| crystal | symmetry | system | theory | remark | result |
|---|---|---|---|---|---|
| Rb3HCl2 | #164 | (10-10) surface, 11.7 Å film | hybrid DFT (HSE06) | - | ionization potential 4.2 eV |
| MgSc2MoO6 | #146 | - | WC | - | largest spin moment on one atom 1.441 μB |
| Ge3Se2S | #38 | - | r2SCAN+rVV10 | - | mean distance from Se to its 3 nearest neighbours 2.589 Å |
| Lu2Pt | #62 | (010) surface, 6.9 Å film | HSEsol | - | work function 3.4 eV |
| FeSb2 | #58 | (001) surface, 7.8 Å film | CHGNet 0.3.0 (machine-learned potential) | - | surface energy 0.5 J/m² |
| CuBC4N4 | P-43m | - | DD-r2SCANH | - | calculated widest gap near the Fermi level 6.295 eV; calculated gap between filled and empty levels 6.295 eV |
| YGe | #62 | (100) surface, 7.9 Å film | HSEsol | doubtful: it includes the strain energy of another functional's geometry | surface energy 1.7 J/m² |
| PdGaO2 | #166 | (11-20) surface, 7.3 Å film | PBEsol+DMFT | - | largest lasting moment of a d shell in the paramagnet 0.179 μB; largest instantaneous moment of a d shell 0.914 μB; mass enhancement of the quasiparticles 1.487 |